Computed values

r2SCAN+rVV10//rev-vdW-DF2 gives the reaction Ni(acac)2(g) + 2 Al(CH3)3(g) → Ni(s) + 2 Al(acac)(CH3)2(g) + C2H2(g) + 2 H2(g) (acac: acetylacetonate) (remark: this method missed its lab check, putting depositions too far uphill) an electronic energy of reaction of -1.12 eV, a free energy change of the reaction at 200 °C, 1 bar of each gas of -2.45 eV, a free energy change of the reaction at 300 °C, 1 bar of each gas of -2.65 eV and a free energy change of the reaction at 400 °C, 1 bar of each gas of -2.87 eV.
transition-state theory on HSE06-D3(BJ)//r2SCAN+rVV10 gives MoCl5 adsorbed on a full inhibitor layer of (dimethylamino)trimethylsilane (bound by SiMe3(NMe2) → SiC4H12N* + CH3*; 0.9 per nm²) on adsorbate-free amorphous Al₂O₃ (A = 1.11 nm² per cell) (remark: not checked against measurements; one patch of a glass that a learned potential made; with estimated vibrations) an Arrhenius parameter E_a of molecular desorption at 400 °C of 1.51 eV, a lg(k_des/s⁻¹), molecular desorption, T = 250 °C of 3.4, a lg(k_des/s⁻¹), molecular desorption, T = 400 °C of 6.7 and a lg(k_des/s⁻¹), molecular desorption, T = 550 °C of 8.7.
RPBE predicts that cubic MgIn₃ (Pm-3m) has a unit-cell parameter a of 4.7302 Å. In the lab, MgIn3 (Pm-3m) shows a = 4.6 Å (L1_2 (AuCu3 type)).
PBE0-D3(BJ) predicts that the gas-phase reaction TiI4 + HF → TiFI3 + HI has an absolute value of the TS imaginary frequency of 680 1/cm, a breaking F-H bond length in the transition state of 1.221 Å, a breaking Ti-I bond length in the transition state of 3.049 Å, a TS I-H bond distance (bond being made) of 1.818 Å and a TS Ti-F bond distance (bond being made) of 1.934 Å.